First-principles data

We ran HSE06 ΔSCF on r2SCAN+rVV10 geometries on an N atom (in C10H24N3W; bonded to 2 C and W) of the adsorbed product of the step O-H* + W(NtBu)2(NMe2)2 → O-W(NtBu)2(NMe2)* + HNMe2 on hydroxylated α-Al₂O₃(0001) slab carrying 15.3 bridging OH groups per square nanometer of surface (surface coverage 0.73 nm⁻²) (remark: its lab check passed, but had no case like this; the product may have lower forms) and found that its E_B(N 1s) (adsorbate-free surface E_vac = 0, calibrated to one experimental line) is 401.66 eV.
We ran LC-ωPBE-D3(BJ)/SMD//B3LYP-D4 on the aqueous oxidation of the Si-Sb bond of SiH2(OH)-SbH2 (a cluster model of antimony-doped silicon) by H2SO5 (+3 explicit H2O, [preassociated etchant] = 1 M, one-step oxidation) (remark: this method missed its lab check; a lower path may exist) and found that its Gibbs free energy of activation ΔG‡ at 25 °C for the greatest climb from the reactants or any previously reached minimum is 65.6 kJ mol⁻¹ and its log10 k (Eyring, per bond, k in s⁻¹, 25 °C, 1 M preassociated etchant) is 1.3.
We ran rev-vdW-DF2 on an ordered monolayer of the thiol C12H26S (R-SH → RS* + ½ H2, R = dodecyl) on bare Cu(110) surface (remark: this kind of calculation missed its lab check; without the metal adatoms that real thiolates bind) and found that its molecular areal density of lowest energy per molecule (candidates 3.72, 4.46 and 5.58) is 5.58 molecules/nm².
We ran r2SCAN on r2SCAN+rVV10 geometries on the reaction Si-C + H2 → Si-H + H-C of one molecule with one Si-C bond in a-SiCN:H with 21 at.% H (modeled as Si₄₆N₃₂C₂₆H₂₈) (mean from a sample of 3 typical bonds) (remark: barely checked against measurements; the glass is a bond-switching model; this glass's gap and easiest reactions may be those of defects; probably about 0.2 eV too low, to judge by coupled cluster on molecules) and found that its barrier height ΔE‡ relative to the infinitely separated molecule and glass is 2.81 eV and its E_a (from the molecule's lowest state next to the bond) is 2.65 eV.